Computed values

* Ru(0001) with one hcp-bound O atom per four top-layer Ru atoms (2×2 periodicity), Ru atom (bonded to 4 O) of intact adsorbed RuO4, surface coverage 0.99 nm⁻²: r2SCAN ΔSCF on r2SCAN+rVV10 geometries (remark: its lab check passed, but had no case like this; partly dissociated, with a bond stretched by over 18%; at best metastable, as a reacted form is lower; less sure for a transition metal in a compound) binding energy E_b of the ruthenium 3d5/2 level with respect to the Fermi energy after calibration to one experimental line 281.41 eV, Ru 3d5/2 BE shift from the substrate signal 1.42 eV, Ru 3d5/2 CLS in the initial-state approximation, relative to the substrate peak 1.06 eV, screening component of the substrate-referenced ruthenium 3d5/2 binding-energy shift 0.36 eV